First-principles data

VASP (PBE) gives Sn in Si(001) under F at Δμ = −0.1 eV a critical Δμ for surface clearing of -0.626 eV, an average surface stress of 0.238 N/m, a margin to a phase boundary of 0.020 eV and an E_segr of -0.0948 eV.